Calculated properties

compound & symmetry & theory & remark & ΔE_mix vs. F-43m Li2BeSn and F-43m Li2BeGe [meV/atom] \\
\hline
Li8Be4Sn3Ge & #215 & rSCAN & doubtful: it includes the strain energy of another functional's geometry & 8.301 \\